Simulation summary

Q: What does RPBE on rescaled r²SCAN geometries give for an unsupported (111) film with a thickness of 0.62 nm, made of NiSi₂ (space group Fm3̄m) (6 atomic planes, both sides ending in Si 0.78 Å above the adjacent Ni plane as cut, ordered Cl overlayer adsorbed on the upper side at 8 atoms nm⁻², current in the [12̄1] direction at 300 K) (remark: not checked against measurements)?
A: The G_ball/W (ΔE_F = -0.2 eV) is 6.54 G₀/nm, the G_ball/W (ΔE_F = -0.1 eV) is 6.94 G₀/nm, the G_ball/W (ΔE_F = +0.1 eV) is 3.73 G₀/nm and the G_ball/W (ΔE_F = +0.2 eV) is 3.49 G₀/nm.

Task: estimate the PBEsol on rescaled r²SCAN geometries result for an unsupported (111) film with a thickness of 0.22 nm, made of Ir (space group Fm3̄m) (1 atom thick, at 300 K, current in the [101̄] direction) (remark: not checked against measurements; the relaxation wasn't fully converged).
Answer: G_ball/W (ΔE_F = -0.2 eV) 11.0 G₀/nm, G_ball/W (ΔE_F = -0.1 eV) 10.8 G₀/nm, G_ball/W (ΔE_F = +0.1 eV) 10.1 G₀/nm and G_ball/W (ΔE_F = +0.2 eV) 8.81 G₀/nm

Q: What does DFT (PBEsol) give for a free-standing 4.99 nm thick (110) film of CoAl (space group Pm-3m) (25 atomic layers, 300 K, current along [001]) (remark: not checked against measurements)?
A: The G_ball/W (ΔE_F = -0.2 eV) is 29.7 G₀/nm, the G_ball/W (ΔE_F = -0.1 eV) is 29.8 G₀/nm, the G_ball/W (ΔE_F = +0.1 eV) is 38.9 G₀/nm and the G_ball/W (ΔE_F = +0.2 eV) is 52.8 G₀/nm.

Q: What does PBEsol on rescaled r²SCAN geometries give for an unsupported (111) film with a thickness of 1.23 nm, made of CoSi₂ (space group Fm3̄m) (12-atomic-layer slab, both surfaces Si-terminated, unrelaxed spacing of 0.77 Å to the subsurface Co layer, T = 300 K, transport along [12̄1]) (remark: not checked against measurements)?
A: The G_ball/W (ΔE_F = -0.2 eV) is 13.6 G₀/nm, the G_ball/W (ΔE_F = -0.1 eV) is 13.4 G₀/nm, the G_ball/W (ΔE_F = +0.1 eV) is 12.0 G₀/nm and the G_ball/W (ΔE_F = +0.2 eV) is 10.2 G₀/nm.

Q: What does PBEsol + non-self-consistent spin-orbit coupling on rescaled r²SCAN geometries give for an unsupported (110) film with a thickness of 0.43 nm, made of Mo₃Si (space group Pm3̄n) (5 atomic planes, both outermost planes Si, [11̄0] transport at 300 K) (remark: not checked against measurements)?
A: The ballistic conductance per unit width is 4.29 G₀/nm, the ballistic conductance per unit area is 0.774 ×10¹⁵ S/m², the ballistic conductance per unit area relative to bulk is 1.01 and the conductivity relative to bulk at the same constant relaxation time is 0.763.

Q: What does PBEsol on rescaled r²SCAN geometries give for an unsupported (001) film with a thickness of 2.98 nm, made of TiSi₂ (space group Fddd) (a < b < c setting, 14 atomic planes, 300 K, I ∥ [11̄0]) (remark: not checked against measurements)?
A: The G_ball/W (ΔE_F = -0.2 eV) is 21.1 G₀/nm, the G_ball/W (ΔE_F = -0.1 eV) is 19.6 G₀/nm, the G_ball/W (ΔE_F = +0.1 eV) is 18.2 G₀/nm and the G_ball/W (ΔE_F = +0.2 eV) is 19.2 G₀/nm.

Task: estimate the DFT (r2SCAN) result for a free-standing 1.18 nm thick (111) film of Al3Sc (space group Pm-3m) (5 atomic layers, with 3.5 F atoms/nm² adsorbed in an ordered layer on the top face, 300 K, current along [1-21]) (remark: not checked against measurements).
Answer: G_ball/W (ΔE_F = -0.2 eV) 5.18 G₀/nm, G_ball/W (ΔE_F = -0.1 eV) 4.09 G₀/nm, G_ball/W (ΔE_F = +0.1 eV) 4.65 G₀/nm and G_ball/W (ΔE_F = +0.2 eV) 4.80 G₀/nm

Task: estimate the PBEsol on rescaled r²SCAN geometries result for an unsupported (111) film with a thickness of 0.88 nm, made of Rh (space group Fm3̄m) (at 300 K, for charge transport in the [101̄] direction in a slab of 4 atomic planes) (remark: not checked against measurements).
Answer: G_ball/W (ΔE_F = -0.2 eV) 22.6 G₀/nm, G_ball/W (ΔE_F = -0.1 eV) 22.1 G₀/nm, G_ball/W (ΔE_F = +0.1 eV) 20.5 G₀/nm and G_ball/W (ΔE_F = +0.2 eV) 20.3 G₀/nm